Calculated properties

r²SCAN run on CrCo2Ni6 (Fmmm) finished: d ln M/d ln V = 1.27, incompressibility K = 198 GPa
r²SCAN run on cubic ZrFeNiAl (F-43m) finished: d ln M/d ln V = 2.66, incompressibility K = 140 GPa
r2SCAN+U run on MgNiTi(PO4)3 (R3c) finished: d ln M/d ln V = 1.97, incompressibility K = 126 GPa
r²SCAN run on A15 Zr3Sn (Pm-3n) finished: d ln M/d ln V = 1.21, incompressibility K = 105 GPa
r²SCAN run on V5Ge3 (P63/mcm) finished: d ln M/d ln V = 3.88, incompressibility K = 122 GPa
r²SCAN run on orthorhombic V6Al2C (Immm) finished: d ln M/d ln V = 13.2, incompressibility K = 163 GPa
r²SCAN run on TiPdBi (I4/mmm) finished: d ln M/d ln V = -0.09, incompressibility K = 89.6 GPa
r²SCAN run on orthorhombic Sc7Ge2Te2 (Imm2) finished: d ln M/d ln V = 1.42, incompressibility K = 76.9 GPa